HSE06 on r2SCAN+rVV10 geometries predicts that Gd/F co-substituted polar orthorhombic Hf0.5Zr0.5O2, Gd at 6.25% of the cation sublattice and F at 3.12% of the anion sublattice (σ = 0, single SQS configuration, Hf15Zr15Gd2O62F2) (remark: not checked against measurements; 4f levels left out) has a calculated bandgap (counting any defect levels) of 5.7 eV. HSE06-D3(BJ)//r2SCAN+rVV10 predicts that the reaction GeH4(g) → GeH3* + H* (dissociative adsorption; GeH3 goes to the P atom and H to the Ge atom) at the two atoms of one dimer (bare Ge and bare P) on clean (001) surface of germanium with 2×1 periodicity (in-plane supercell area 2.56 nm²) (remark: r2SCAN+rVV10 missed its lab check on barriers; its electronic state is in doubt) has an energy of the transition state above the separated reactants of 0.08 eV. r2SCAN-D4//ωB97X-D3(BJ) predicts that the electron-induced dipolar dissociation of gaseous NbH2 into H⁻ and NbH⁺ (remark: not checked against measurements) has a thermodynamic energy threshold E_thr at 0 K of 9.20 eV. r2SCAN+rVV10 on rescaled rev-vdW-DF2 geometries predicts that Ta substituting for one Si atom at a depth of 1.5 Å in Si-terminated IrSi(011) (axis convention b < a < c) (remark: the same calculation in rev-vdW-DF2 missed its lab check on pure metals; a whole plane shifted sideways, so it may depend on the slab's size) has a formation energy of substitutional Ta on the Si site (referenced to the elemental solids) of 1.11 eV.